Task: estimate the r²SCAN+rVV10 result for a neutral La vacancy in La2Ni4AuSb3 (space group P-4m2) (30-atom cell, from the pure elements) (remark: doubtful: it includes the strain energy of another functional's geometry).
Answer: formation energy E_f 4.79 eV

Q: What does optB88-vdW give for a neutral F interstitial in Ba2H3I (space group P-3m1) (24-atom cell, from the pure elements)?
A: The formation energy E_f is -3.25 eV.

Q: What does PET-OMat-S (machine-learned potential) give for a neutral nickel monovacancy (VNi) in HfNi₂B₂ (space group I4/mmm) (25-atom supercell, referenced to the pure elements)?
A: The formation energy E_f is 2.28 eV.

Q: What does rVV10 give for a neutral Se vacancy (site 3 of 10) in Nb4WSe10 (space group Cm) (45-atom cell, from the pure elements) (remark: doubtful: it relaxed to a cell whose proportions differ from the given one's by over 8%)?
A: The formation energy E_f is 3.37 eV.